When the reaction Ru(acac)2(CO)2* → Ru(acac)(CO)2* + acac* on Ru(0001) precovered with 1.3 acac per nm² (1.59 nm² cell, acac: acetylacetonate) is calculated with optB88-vdW//rev-vdW-DF2 (remark: the same calculation in rev-vdW-DF2 missed its lab check on clean surfaces' barriers; the barrier may be too high, as the path starts above the reactants' lowest state; any barrier to entering the layer is left out; the saddle is mainly another motion than the bond's breaking), the apparent activation barrier, referenced to the gas-phase reactant is -1.86 eV.